r²SCAN gives an Ni atom inserted into amorphous HfAl2O5 (charge state 0, ground-state site in each structural model, averaged over models) (remark: a learned potential made the glass) a Bader charge of Ni of 0.09 e and a net spin moment of 0.0 μB.

r²SCAN gives an Ni atom inserted into amorphous Si2N2O (charge state +1, ground-state site in each structural model, averaged over models) (remark: a learned potential made the glass; the guest binds to a flaw of the glass in some cells) a Bader charge of Ni of 0.65 e and a net spin moment of 1 μB.

r²SCAN gives Ni on W's site in amorphous Ni55W45 (mean over sites) (remark: a learned potential made the glass) a Bader charge of Ni of -0.33 e, a Bader volume of Ni of 12.0 Å³, a magnetic moment of Ni of 0 μB and a distance from Ni to its nearest atom of 2.44 Å.

r2SCAN on r2SCAN+rVV10 geometries gives a Ni atom (in C3NiO3; bonded to 3 C, and to 3 Pt of the surface) of the adsorbed product of the step Ni(CO)4 → Ni(CO)3* + CO* on bare Pt(111) (coverage 0.94 per nm²) (remark: the program warned about the relaxation's electronic state; the product may have lower forms) a Bader charge of Ni (ground state) of 0.51 e, a Bader charge of Ni (with the core hole, counting its charge) of 0.57 e and an adsorbate's gain of Bader electrons with the core hole (which overstates the charge transfer) of 0.88.

r²SCAN gives the point defect Ni_N in TaN (space group P-62m, hexagonal) a Bader charge of Ni of -1.16 e, a magnetic moment of Ni of 0 μB, a relaxation volume of 10.1 Å³ and a shortest Ni-Ta distance of 2.17 Å.

r²SCAN gives Ni hopping between interstitial positions in RhSi (space group Pnma, orthorhombic) (short axis b, intermediate axis a, long axis c) a Bader charge of Ni (at the transition state) of -0.40 e, a magnetic moment of Ni (at the transition state) of 0 μB, a relaxation volume (at the transition state) of 12.8 Å³, a shortest Ni-Si distance (at the transition state) of 2.12 Å and a shortest Ni-Rh distance (at the transition state) of 2.43 Å.

r2SCAN on r2SCAN+rVV10 geometries predicts that a surface Ni atom (bonded to 9 Ni, and to O and C of the adsorbate; 0.1 Å above the adsorbate-free surface's top heavy atom; one of 2 alike) beside reacted Mo(CO)6 (split into C5MoO5 (on Ni) and CO (on Ni)) on bare Ni(111) slab (1.20 nm⁻² coverage) (remark: other products may be lower) has a Bader charge of Ni (ground state) of 0.22 e, a Bader charge of Ni (with the core hole, counting its charge) of 0.32 e, a local spin moment of Ni (ground state) of 0.77 μB and a local spin moment of Ni (with the core hole) of -0.04 μB.

r²SCAN gives Ni hopping between interstitial positions in Nb4N3 (space group I4/mmm, tetragonal) a Bader charge of Ni (in the lowest state) of -1.21 e, a magnetic moment of Ni (in the lowest state) of 0 μB, a relaxation volume (in the lowest state) of 10.2 Å³ and a shortest Ni-Nb distance (in the lowest state) of 2.27 Å.